First-principles data

DD-r²SCANH run on RbNbO3 (rubidium niobate) [P4mm] finished: computed band gap = 4.22 eV
r2SCAN run on ordered CdS0.5Se0.5 [P63mc] finished: formation energy = -0.79 eV/atom
r2SCAN run on Al2PtIr [Fm-3m] finished: volume = 14.0 Å³/atom
PBEsol+DMFT run on infinite-layer FeCaO2 [P4/mmm] finished: largest lasting moment of a d shell in the paramagnet = 3.756 μB, largest instantaneous moment of a d shell = 3.805 μB
LAK run on Al2RhRu2Ti [Cmmm] finished: density of states within about 0.2 eV of the Fermi level = 0.319 states/eV per atom
PBEsol run on Nb3Mo2Ru [P4/mmm], on the lattice of V3Mo2Ru finished: resistivity times mean free path, ρλ (along c) = 9.902 10⁻¹⁶ Ω m²
r²SCAN+SOC run on Cu3La [R-3m] finished: density of states within about 0.2 eV of the Fermi level = 0.607 states/eV per atom, mean Fermi velocity = 4.403 10⁵ m/s
r2SCAN run on TlRbO [R3m] finished: static dielectric constant = 12.2
MACE-MPA-0 (machine-learned potential) run on La2Co2NiPtAs4 [C222] finished: shear modulus (Hill average) = 31.43 GPa, Young's modulus (Hill average) = 84.97 GPa, highest zone-centre vibration of the computed cell = 224.4 cm⁻¹, Poisson's ratio (Hill average) = 0.352, longitudinal speed of sound in a polycrystal = 3.951 km/s, transverse speed of sound in a polycrystal = 1.890 km/s
r2SCAN run on ordered In0.5Al0.5S [I4/mcm] finished: elastic constant C33 = 132.7 GPa, elastic constant C44 = 27.99 GPa, Poisson's ratio (Hill average) = 0.222, longitudinal speed of sound in a polycrystal = 4.576 km/s, transverse speed of sound in a polycrystal = 2.736 km/s, elastic Debye temperature = 318.0 K
PBEsol run on ordered Mg0.5Zn0.5Se [R3m] finished: static dielectric constant = 8.8
BEEF-vdW run on Sn3Si2C3 [Fmm2], on the lattice of Ge3Si2C3 finished: computed band gap = 0.00 eV